Simulation summary

Calculations on a S dopant on an O site next to a Lu dopant on a Hf site in monoclinic hafnium oxide (q = +1, 3-fold coordinated O site, host O–Hf bond lengths 2.04–2.14 Å) with DFT (r2SCAN) yield a QTAIM charge of a single Hf atom 4.0 Å away from the defect centre of 2.66 e, a QTAIM charge of a single O atom 4.2 Å away from the defect centre of -1.33 e, a QTAIM charge of a single O atom 4.6 Å away from the defect centre of -1.35 e, a QTAIM charge of a single O atom 4.7 Å away from the defect centre of -1.34 e and a QTAIM charge of a single O atom 5.5 Å away from the defect centre of -1.35 e. With DFT (r2SCAN), we obtain for a Sc dopant on a Zr site next to a Hf dopant on a Zr site in monoclinic zirconia (charge -1, atom: Hf with 7 O at 2.06 to 2.26 Å, part of the defect) a Hf Bader charge q (ground state) of 2.65 e.